Calculated properties

compound  case  theory  potential energy gain after 120.42 fs [eV]  potential energy gain after 151.15 fs [eV]  potential energy gain after 185.5 fs [eV]  potential energy gain after 226.62 fs [eV]  potential energy gain after 271.46 fs [eV]
reconstructed bare m-HfO2 (001), with O swapped for 2 F at 0.9 nm⁻²  recoil ejection of HfF from the surface, kick along the outward normal to the group HfF as a whole with ligands that it shared with its neighbours, which has 5 Hf-O and 1 F-Hf bonds to the surface and whose Hf lies 1.20 Å below the highest atom, 1.06 nm² cell at 0 K, one trajectory after a recoil of 18.98 eV  r2SCAN molecular dynamics  12.21  12.86  13.05  13.80  14.41